First-principles data

r2SCAN+rVV10 gives rocksalt-structured AlN with 4.17% of its cation sites taken by In and 4.17% by Lu (stress-free, one quasi-random Al44In2Lu2N48 cell) an average AIM (Bader) charge of Al of 2.54 e, an average AIM (Bader) charge of Lu of 1.94 e, an average AIM (Bader) charge of In of 1.74 e and an average AIM (Bader) charge of N of -2.48 e.

r2SCAN+rVV10 gives zinc blende AlN co-doped with 6.25% Mg and 2.08% Mo on the cation sites (stress-free, one quasi-random Al44Mg3MoN48 cell) an average AIM (Bader) charge of Al of 2.49 e, an average AIM (Bader) charge of Mg of 1.69 e, an average AIM (Bader) charge of Mo of 2.26 e and an average AIM (Bader) charge of N of -2.44 e.

r2SCAN+rVV10 gives layered hexagonal (held flat) AlN with Mg on 12.5% of the cation sites and Zr on 12.5% of the cation sites, with the dopants confined to every second basal plane (stress-free, Al36Mg6Zr6N48 cell) an average AIM (Bader) charge of Al of 2.51 e, an average AIM (Bader) charge of Mg of 1.71 e, an average AIM (Bader) charge of Zr of 2.33 e and an average AIM (Bader) charge of N of -2.39 e.

r2SCAN+rVV10 gives layered hexagonal (held flat) AlN with O on 6.25% of the anion sites and compensating vacancies on 2.08% of the cation sites (clamped to the wurtzite phase's (0001) plane at -1% biaxial strain, Al47N45O3 cell) an average AIM (Bader) charge of Al of 2.53 e, an average AIM (Bader) charge of N of -2.53 e and an average AIM (Bader) charge of O of -1.75 e.

r2SCAN+rVV10 predicts that rocksalt-structured AlN with 16.7% of its cation sites taken by Ga and 16.7% by Gd (stress-free, one quasi-random Al32Ga8Gd8N48 cell) has an average AIM (Bader) charge of Al of 2.51 e, an average AIM (Bader) charge of Gd of 1.91 e, an average AIM (Bader) charge of Ga of 1.66 e and an average AIM (Bader) charge of N of -2.27 e.